DFT results

| Compound | Space group | Method | Distance from platinum to the closest atom in its first coordination shell [angstrom] | Distance from platinum to the furthest atom in its first coordination sphere [angstrom] |
|---|---|---|---|---|
| CoPt2NiGe4 | Pm | r2SCAN | 2.482 | 3.014 |
| PtNiGeSi | Pm | PBEsol | 2.373 | 2.935 |
| Fe2Pt3Ni3 | C2/m | PBE | 2.597 | 2.767 |
| PtNi3GeSi3 | Pm | PBE | 2.384 | 2.847 |
| Pt3NiGeSi3 | Pm | PBEsol | 2.345 | 2.934 |
| Pt2PdNiSi4 | Pm | LDA | 2.336 | 2.848 |
| ZrSn2PtSe8 | C2/m | r2SCAN | 2.519 | 2.555 |
| Pt7NiGe3Si5 | Pm | PBEsol | 2.395 | 3.032 |